First-principles data

amorphous InGaO_x (In/Ga = 3/1), In atom (with a share of the trapped electrons; neighbours O at 2.09, 2.15 and 2.32 Å; nearest metal In at 2.85 Å; 3.81 Å from the defect) at interstitial H (charge -1; as a hydroxyl; nearest metals In at 2.5 Å, In at 2.5 Å, In at 2.6 Å, In at 2.8 Å and In at 3.2 Å) / HSE06 ΔSCF on r²SCAN geometries (remark: not checked against measurements; a learned potential made the glass; metals trap two of the electrons, and in HSE06 such forms are almost never as stable as charge +1; includes a lasting rearrangement of the glass; without the cell's charged background, about 0.2 eV higher per unit of positive charge) / In 3d core-level binding energy shift relative to the In average in the defect-free film -0.15 eV
β-Si<sub>3</sub>N<sub>4</sub>(0001) with 6.0 NH<sub>2</sub>/nm² and 6.0 NH/nm², band of the N-H stretch of hydrogen-bonded NH2 bonded to Hf and Si (the lower in wavenumber of 2 such; one mode per cell) at the reacting site after the step N-HfCl3* + NH3 → N-HfCl2(NH2)* + HCl (earlier: HfCl4 binds at N-H and loses Cl as HCl), supercell cross-section 1.5 nm² / rev-vdW-DF2 (remark: the product may have lower forms) / ⟨d⟩ of the stretching bonds 1.045 Å
reaction Ru(CH2CHCHCH2)(PhEt)* → Ru(CH2CHCHCH2)* + PhEt* on Ru(0001), PhEt: ethylbenzene / harmonic transition-state theory on rev-vdW-DF2 (remark: this method missed its lab check on barriers; a bond is so stretched that an adsorbate may be little more than its pieces) / log₁₀ of the forward rate constant k<sub>f</sub> (s⁻¹) at 200 °C 9.8 / log₁₀ of the forward rate constant k<sub>f</sub> (s⁻¹) at 300 °C 10.2 / log₁₀ of the forward rate constant k<sub>f</sub> (s⁻¹) at 400 °C 10.5
amorphous mixed oxide of indium, gallium and zinc in the atomic proportions 3:2:1, Ga atom (bonded to 4 O at 1.82 to 1.89 Å), non-defective cell, melt-quench realization 8 / HSE06 on r²SCAN geometries (remark: such values missed their lab check; a learned potential made the glass) / ⁷¹Ga C_Q 11.0 MHz
Ru(EtCp)2 adsorbed on amorphous Al2O3 with 7.2 F per nm², molecularly adsorbed at 0.45 per nm² / ωB97M-V//r²SCAN+rVV10 (remark: not checked against measurements; one small patch, and a learned potential made the glass; the surface is metastable, as it has a lower form) / electronic adsorption energy ΔE<sub>ads</sub>, exothermic negative -1.30 eV
hydrogenated amorphous silicon carbide (SiC:H) with 42% H (modelled as Si40C44H60), reaction Si-C + H2S → Si-SH + H-C of one molecule with one Si-C bond, at one 1.9 Å bond picked for a low transition state, with the attacked Si bonded to 4 C, and the leaving C to 4 Si at angles of 86°, 121° and 122° to the bond / r²SCAN on r²SCAN+rVV10 geometries (remark: barely checked against measurements; the glass is a bond-switching model; probably about 0.2 eV too low, to judge by coupled cluster on molecules) / E(TS) − E(free molecule) − E(empty glass) 1.71 eV / energy barrier relative to the most stable pre-reaction complex at the bond 1.04 eV
iridium grain-boundary diffusion along the CSL Σ5 (310)[001] symmetric tilt boundary in face-centred cubic rhodium / PBEsol (remark: the same calculation in r2SCAN missed its lab check) / E(substitutional Ir) − E(most stable Ir state there) 0.00 eV / excess energy of interstitial or interstitialcy Ir over the most favorable Ir state there 1.21 eV
gaseous c-C4H8, name: cyclobutane / G0W0@ωB97X-D3(BJ)//ωB97X-D3(BJ) (remark: not checked against measurements) / binding energy of the occupied level numbered 8 from the HOMO, degenerate sets counted once 21.5 eV / binding energy of the occupied level numbered 9 from the HOMO, degenerate sets counted once 26.3 eV